Crystal & Case & Theory & Remark & Result \\
\hline
low-density amorphous structure of InGaZnO$_4$ at 4.75 grams per cubic centimetre & O atom (neighbours Ga at 1.84 Å (which has 4 O), Zn at 1.88 Å (3 O), In at 2.12 Å (5 O); 2.65 Å from the defect) at interstitial H (charge 0; as H on metal; nearest metals Zn at 1.6 Å, Ga at 3.5 Å, Ga at 4.1 Å, Ga at 4.2 Å and In at 4.4 Å) & LAK on r²SCAN geometries & a learned potential made the glass; this form is never the stable one in HSE06 & ¹⁷O isotropic hyperfine coupling constant -49.0 MHz; principal value of A(¹⁷O) with the smallest magnitude -21.0 MHz; principal ¹⁷O hyperfine coupling constant of intermediate magnitude -22.0 MHz; largest-magnitude ¹⁷O A-tensor principal component -105 MHz \\
gas-phase dissociative electron attachment e⁻ + ZnMe(OSiH3) → ZnMe⁻ + SiH3O & - & CCSD(T)//ωB97X-D3(BJ) & not checked against measurements & thermochemical threshold at 0 K 4.05 eV \\
reaction W(CO)(PH$_3$)(g) + e⁻ → W(PH$_3$)(g) + CO⁺(g) + 2e⁻ & - & B2GP-PLYP-D3(BJ)//ωB97X-D3(BJ) & not checked against measurements; a ground state's spin is unsure & thermochemical threshold at 0 K 16.05 eV \\
SiMe2Cl2 adsorbed on Ru(0001), with a full layer of H in fcc hollows & coverage 0.99 per nm², intact & r²SCAN+rVV10 & - & min. nonbonded d(H···Ru), H in adsorbate, Ru in surface 3.06 angstrom \\
second transition state in the aqueous cleavage of the Si-Cl bond of Si(SiH3)3-Cl (a cluster model of silicon after a halogen's etch) by water (helped by H3PO4) & 3 further explicit waters, etchant at 1 mol/L, associative path; at this point: Si-Cl breaks and H transfer & ωB97M-V/SMD//B3LYP-D4 & - & Si-Cl Wiberg bond order (bond to the leaving group) 0.19; intrinsic atomic orbital partial charge on the central silicon atom 0.38 e; q$_{IAO}$(leaving Cl) -0.68 e \\
Pca2_1 ZrO$_2$ (110) slab in vacuum (8 cation layers) & 37 Å² surface cell with 3 O chemisorbed on each side in a peroxide configuration, polar along [001] & one-shot HSE06 on r²SCAN+rVV10 orbitals and geometries & not checked against measurements; the k-mesh can miss a band edge & χ (bulk CBM, two-surface average) 3.22 eV \\
CH$_3$CNCH$_3$ on Al-terminated θ-CuAl$_2$(001) & - & rev-vdW-DF2 & - & shortest adsorbate-to-substrate C–Al bond distance 2.05 angstrom; shortest adsorbate-to-substrate N–Al bond distance 1.87 angstrom; internal C-C bond length of the adsorbate 1.52 angstrom; longest carbon-nitrogen bond length in the adsorbate 1.45 angstrom \\
quartz-type GeO$_2$ & Sn$_{\mathrm{Ge}}$ center & r²SCAN with HSE06 band edges + a polaron self-interaction correction & the host's gap may be too narrow & (0/+) thermodynamic transition level above the valence band edge 0.98 eV; (0/+) thermodynamic transition level below the conduction band edge 4.51 eV \\